Li₂SeCl₆ (space group R3̄, No. 148) by r²SCAN+rVV10 -> mean Li Bader volume 3.5 Å^3, mean Se Bader volume 13.4 Å^3, mean Cl Bader volume 28.9 Å^3
NiPd₄Al (space group Cmmm, No. 65) by r²SCAN -> mean Ni Bader volume 10.8 Å^3, mean Pd Bader volume 16.7 Å^3, mean Al Bader volume 5.6 Å^3
Li₄Ge₉O₂₀ (space group C2, No. 5) by r²SCAN -> mean Li Bader volume 3.5 Å^3, mean Ge Bader volume 7.0 Å^3, mean O Bader volume 14.6 Å^3
CoRuIr₂O₈ (space group Cmmm, No. 65) by r²SCAN+U -> mean Co Bader volume 8.4 Å^3, mean Ru Bader volume 10.3 Å^3, mean Ir Bader volume 11.5 Å^3, mean O Bader volume 10.5 Å^3
ZrNbBi (space group I4/mmm, No. 139) by r²SCAN -> mean Zr Bader volume 17.4 Å^3, mean Nb Bader volume 18.8 Å^3, mean Bi Bader volume 31.2 Å^3
CrB₃ (space group R3̄m, No. 166) by r²SCAN -> mean Cr Bader volume 8.1 Å^3, mean B Bader volume 8.2 Å^3
YScTa₂Ge₂ (space group P4mm, No. 99) by r²SCAN -> mean Y Bader volume 16.4 Å^3, mean Sc Bader volume 13.1 Å^3, mean Ta Bader volume 18.1 Å^3, mean Ge Bader volume 27.4 Å^3
LaPtAl₆ (space group P4/mmm, No. 123) by r²SCAN -> mean La Bader volume 23.6 Å^3, mean Pt Bader volume 38.9 Å^3, mean Al Bader volume 15.0 Å^3
MnPd₃Au₂ (space group Cmmm, No. 65) by r²SCAN -> mean Mn Bader volume 10.9 Å^3, mean Pd Bader volume 15.9 Å^3, mean Au Bader volume 18.0 Å^3
Mn2C (space group Pnnm) by r²SCAN -> mean Mn Bader volume 10.8 Å^3, mean C Bader volume 10.1 Å^3
FeRh₂Ir (space group Cm, No. 8) by r²SCAN -> mean Fe Bader volume 10.0 Å^3, mean Rh Bader volume 14.2 Å^3, mean Ir Bader volume 15.8 Å^3
Fe₅Pt₆Zn (space group C2/m, No. 12) by r²SCAN -> mean Fe Bader volume 10.0 Å^3, mean Pt Bader volume 17.9 Å^3, mean Zn Bader volume 10.1 Å^3
A15 molybdenum by r²SCAN -> mean Mo Bader volume 15.9 Å^3
YSi (space group Pnma) by r²SCAN -> mean Y Bader volume 16.9 Å^3, mean Si Bader volume 26.5 Å^3
SOCl2 (space group P21/c) by r²SCAN+rVV10 -> mean S Bader volume 13.9 Å^3, mean Cl Bader volume 29.7 Å^3, mean O Bader volume 18.0 Å^3
Y2Pd3Zn (space group P63/mmc) by r²SCAN -> mean Y Bader volume 15.8 Å^3, mean Pd Bader volume 21.6 Å^3, mean Zn Bader volume 15.1 Å^3
Mn₃O₂(BO₃) (space group P2/m, No. 10) by r²SCAN+U -> mean Mn Bader volume 9.1 Å^3, mean B Bader volume 1.6 Å^3, mean O Bader volume 12.8 Å^3
BaPt₂Si₄ (space group I4/mmm, No. 139) by r²SCAN -> mean Ba Bader volume 26.6 Å^3, mean Pt Bader volume 28.6 Å^3, mean Si Bader volume 16.4 Å^3
CuNiSe₃ (space group C2/m, No. 12) by r²SCAN -> mean Cu Bader volume 13.1 Å^3, mean Ni Bader volume 10.6 Å^3, mean Se Bader volume 23.2 Å^3
ordered Ti₂Ge₀.₅Si₀.₅ (space group P4/mcc, No. 124) by r²SCAN -> mean Ti Bader volume 13.4 Å^3, mean Ge Bader volume 20.7 Å^3, mean Si Bader volume 20.4 Å^3
Y₅IrGe₂ (space group Pnma, No. 62) by r²SCAN -> mean Y Bader volume 17.8 Å^3, mean Ir Bader volume 38.6 Å^3, mean Ge Bader volume 36.3 Å^3
La2Mg4RuCu (space group Amm2) by r²SCAN -> mean La Bader volume 27.2 Å^3, mean Mg Bader volume 12.8 Å^3, mean Ru Bader volume 44.8 Å^3, mean Cu Bader volume 36.6 Å^3
C3H4ON2S (space group P-1) by r²SCAN+rVV10 -> mean C Bader volume 6.7 Å^3, mean H Bader volume 4.1 Å^3, mean O Bader volume 16.4 Å^3, mean N Bader volume 13.0 Å^3, mean S Bader volume 29.7 Å^3
CaLaFeSbO₆ (space group P1, No. 1) by r²SCAN+U -> mean Ca Bader volume 11.9 Å^3, mean La Bader volume 17.6 Å^3, mean Fe Bader volume 9.4 Å^3, mean Sb Bader volume 8.8 Å^3, mean O Bader volume 13.2 Å^3